crystal	system	functional	effective coordination number around Ge	average bond length of Ge [Å]	effective coordination number around Hf	average bond length of Hf [Å]	effective coordination number around Zr	average bond length of Zr [Å]
P21/c monoclinic phase of Hf0.5Zr0.5O2 with Ge dopants occupying 6.25% of cation sites	epitaxially strained to the (001) plane of the polar phase at +2% biaxial strain, in its own lowest-energy orientation, single Hf15Zr15Ge2O64 SQS	r2SCAN+rVV10	5.5	1.919	6.5	2.122	6.5	2.130